First-principles data

Compound & System & Theory & Result \\
\hline
gaseous Ru(CO)2(tBu-dad)⁺ & doublet, cation of: dicarbonyl(1,4-di-tert-butyl-1,4-diazabutadiene)ruthenium & ωB97X-D3(BJ) & Hirshfeld charge q(Ru) 0.36 e; Hirshfeld charge per carbonyl ligand 0.01 e; Hirshfeld charge on the 1,4-di-tert-butyl-1,4-diazabutadiene ligand 0.61 e; Hirshfeld spin population on the Ru atom 0.99; Hirshfeld-integrated spin density on each CO fragment 0.00; Hirshfeld spin population on the 1,4-di-tert-butyl-1,4-diazabutadiene ligand 0.02 \\
gaseous Ru(CO)4(py)⁻ & doublet, in loosely held pieces, anion of: tetracarbonyl(pyridine)ruthenium & ωB97X-D3(BJ) & Hirshfeld charge q(Ru) 0.07 e; Hirshfeld spin population on the Ru atom 0.32 \\